DFT results

[HSE] CdPbBr6 (space group R-3): stiffness matrix element C13 = 14.66 GPa, stiffness matrix element C33 = 40.66 GPa, stiffness matrix element C44 = 11.80 GPa, Poisson's ratio (Voigt–Reuss–Hill average) = 0.274, longitudinal sound velocity vl (polycrystalline) = 2.393 km/s, polycrystalline shear wave velocity = 1.335 km/s
[GGA-PBEsol] VAu (space group P4/mmm): stiffness matrix element C13 = 173.8 GPa, stiffness matrix element C33 = 271.2 GPa, stiffness matrix element C44 = 120.3 GPa, direction-averaged Drude plasma frequency = 5.822 eV, Drude ħω_p (ab-plane component) = 6.182 eV, Drude plasma energy ħω_p along the c axis = 5.023 eV
[GGA-PBEsol] Pt2CuSi (space group P4/mmm): stiffness matrix element C13 = 188.8 GPa, stiffness matrix element C33 = 243.2 GPa, stiffness matrix element C44 = 61.67 GPa, direction-averaged Drude plasma frequency = 6.289 eV, Drude ħω_p (ab-plane component) = 5.835 eV, Drude plasma energy ħω_p along the c axis = 7.111 eV
[GGA-PBEsol] ordered NaAl0.5Ga0.5S2 (space group I-4): stiffness matrix element C13 = 31.84 GPa, stiffness matrix element C33 = 29.97 GPa, stiffness matrix element C44 = 22.02 GPa, Poisson's ratio (Voigt–Reuss–Hill average) = 0.356, longitudinal sound velocity vl (polycrystalline) = 4.507 km/s, polycrystalline shear wave velocity = 2.131 km/s
[GGA-PBEsol] CaLaPd (space group I4mm): stiffness matrix element C13 = 21.55 GPa, stiffness matrix element C33 = 45.08 GPa, stiffness matrix element C44 = 14.43 GPa, direction-averaged Drude plasma frequency = 3.469 eV, Drude ħω_p (ab-plane component) = 3.608 eV, Drude plasma energy ħω_p along the c axis = 3.174 eV
[GGA-PBEsol] TaNi (space group P4/nmm): stiffness matrix element C13 = 181.0 GPa, stiffness matrix element C33 = 343.1 GPa, stiffness matrix element C44 = 110.6 GPa, Poisson's ratio (Voigt–Reuss–Hill average) = 0.332, longitudinal sound velocity vl (polycrystalline) = 4.949 km/s, polycrystalline shear wave velocity = 2.480 km/s
[rVV10] ScSnSbTe4 (space group R3m): stiffness matrix element C13 = 24.84 GPa, stiffness matrix element C33 = 56.81 GPa, stiffness matrix element C44 = 25.43 GPa, Poisson's ratio (Voigt–Reuss–Hill average) = 0.261
[rVV10] ThOHI (space group R-3m): stiffness matrix element C13 = 14.12 GPa, stiffness matrix element C33 = 54.26 GPa, stiffness matrix element C44 = 10.88 GPa, Poisson's ratio (Voigt–Reuss–Hill average) = 0.257